Simulation summary

compound & case & functional & remark & mean energy of the minority-spin Mo d level in the conduction band above the valence band edge [eV] & lower edge of the minority-spin Mo d resonance in the conduction band relative to the valence band maximum [eV] & top of the spin-minority Mo d states lying in the conduction band relative to the valence band maximum [eV] & occupation of the minority-spin Mo d state in the CB [%] & localisation on Mo of the minority-spin Mo d level resonant in the conduction band [%] \\
\hline
MgZnO2 (Pmc21) with Mo on 3.12% of the Zn sites (6.6×10²⁰ cm⁻³) & ordered alloy, periodic array of neutral dopants, at the undoped r2SCAN lattice, site symmetry 1, no spin-orbit coupling & TASK on r²SCAN geometries & not checked against measurements; another form is close in energy, and other methods may prefer it; its carriers are neither clearly free nor bound & 6.52 & 6.06 & 7.53 & 0.0 & 58 \\